Mg$_{2}$SiO$_{4}$ (P$\bar{3}$m1), Pt$_{Mg}$ (site 2 of 2), 1 in 12; MN15; theoretical widest gap near the Fermi level 5.220 eV; theoretical gap between filled and empty levels 5.220 eV; net spin moment of the cell 2 μB; largest spin moment on one atom 1.452 μB [measured: undoped Mg2SiO4 (forsterite, Pnma): band gap 8.7 eV (300 K, normal-incidence specular reflectance)]